DFT results

Calculations on the (101) surface of Ta8Mo [I4/mmm] (12.3 Å film) with SG4 yield a work function Φ of 3.8 eV.
Calculations on the (101) face of Cu$_4$La$_5$Zn [P4/mmm] (3.5 Å thick) with vdW-DF yield a work function Φ of 2.0 eV.
With HSE06, we obtain for the (100) face of AgCu$_2$Pt [I4/mmm] (6.0 Å thick) a work function Φ of 4.7 eV.
Calculations on the (100) face of Ca$_2$In$_3$ [Fdd2] (10.8 Å thick) with MS-PBEl yield a work function Φ of 3.2 eV.
With r²SCAN, we obtain for a thin film exposing the (110) face of AgAuCaSr (~8 Å thick, outermost Ag replaced by Hg) a work function Φ of 2.9 eV.
With LDA, we obtain for the (11-20) surface of Mo2Ru3Ni [P-6m2] (4.1 Å film) a work function Φ of 4.1 eV.
With HISS, we obtain for the (11$\bar{2}$0) face of Ba$_2$NiRh [R3m] (8.5 Å thick) a work function Φ of 2.4 eV.
Calculations on the (11$\bar{2}$0) face of Al$_4$CoRhRu$_2$ [R3m] (6.2 Å thick) with PBEsol yield a work function Φ of 4.8 eV.
With SG4, we obtain for a thin film exposing the (11$\bar{2}$0) face of La$_3$NZn (thickness ≈ 11 Å, indices referred to the ordered cell) a work function Φ of 2.1 eV.
With r²SCAN, we obtain for the (001) surface of Rh4Co [C2/m] (11.2 Å film) (remark: doubtful) a work function Φ of 4.9 eV.
With HSEsol, we obtain for the (100) face of Al$_3$V$_5$ [I$\bar{4}$m2] (5.5 Å thick) a work function Φ of 4.6 eV.
With vdW-DF3-opt2, we obtain for a thin film exposing the (001) face of GeLa$_4$Sb (around 9 Å in thickness, indices relative to the ordered structure's axes, outermost Sb exchanged for P) a work function Φ of 3.4 eV.
With PBEsol, we obtain for a (100) film of PdAu (about 9 Å thick ({0001} on the underlying hexagonal axes), with Hg for the outermost Au) (remark: doubtful: the cells may differ in a second way, such as a distortion that only some of them made, so their differences needn't come from the stated change) a work function Φ of 4.8 eV.
With PBEsol, we obtain for the (11$\bar{2}$0) face of CaRh$_4$Sn$_2$Y [P$\bar{6}$m2] (4.4 Å thick) a work function Φ of 3.8 eV.
Calculations on the (101) face of Co$_8$Ti [I4/mmm] (9.5 Å thick) with r²SCAN (remark: doubtful) yield a work function Φ of 4.4 eV.
With r²SCAN, we obtain for the (100) face of Ag$_2$AuSn [I$\bar{4}$m2] (4.3 Å thick) a work function Φ of 4.2 eV.
With HSE06, we obtain for the (100) face of Au$_2$IrZn$_5$ [I4/mmm] (8.0 Å thick) (remark: doubtful: the cells may differ in a second way, such as a distortion that only some of them made, so their differences needn't come from the stated change) a work function Φ of 4.1 eV.
With optB86b-vdW, we obtain for the (110) face of NbNiSn [F$\bar{4}$3m] (8.4 Å thick) a work function Φ of 4.8 eV.
With HSE06, we obtain for the (100) face of Pd$_2$Sn$_2$Y [P4/nmm] (6.6 Å thick) a work function Φ of 4.1 eV.
Calculations on the (10$\bar{1}$0) face of AsFe$_3$ [P6$_3$/mmc] (13.0 Å thick) with r²SCAN (remark: doubtful) yield a work function Φ of 4.5 eV.
Calculations on the (010) face of Ir$_5$Ta [Cmmm] (17.4 Å thick) with r²SCAN yield a work function Φ of 5.0 eV.
Calculations on the (11$\bar{2}$0) face of Al$_2$C$_2$TaTi$_3$ [P3m1] (6.1 Å thick) with optB88-vdW yield a work function Φ of 3.5 eV.
Calculations on the (110) face of BiNiZr [F$\bar{4}$3m] (4.4 Å thick) with PBEsol yield a work function Φ of 4.1 eV.
With PBEsol, we obtain for the (001) face of Ca$_4$IrZn [C2/c] (5.5 Å thick) a work function Φ of 2.7 eV.
Calculations on the (10$\bar{1}$1) face of Ag$_2$Au$_3$Sn$_3$ [P6$_3$/mcm] (11.2 Å thick) with WC yield a work function Φ of 4.3 eV.
With vdW-DF-cx, we obtain for the (010) face of CaLa$_2$Zn [Immm] (10.8 Å thick) a work function Φ of 1.8 eV.
Calculations on the (110) face of Cu$_2$RuSc$_8$ [C2/m] (8.9 Å thick) with r²SCAN yield a work function Φ of 3.2 eV.
With r²SCAN, we obtain for a (001)-oriented surface of Hf₂CoAu [No. 11] (slab thickness = 12.2 Å) a work function Φ of 3.1 eV.
With SG4, we obtain for the (100) surface of Ta5Pt [C2/m] (19.3 Å film) a work function Φ of 4.1 eV.
Calculations on the (001) surface of Ca3CrN3 [Cmcm] (10.0 Å film) with LDA yield a work function Φ of 2.3 eV.
Calculations on the (110) surface of LaY3In2 [Pmc21] (9.3 Å film) with HSE06 yield a work function Φ of 3.5 eV.
With PBEsol, we obtain for the (100) face of CaSr$_5$Zn$_6$ [Cmmm] (8.0 Å thick) a work function Φ of 2.8 eV.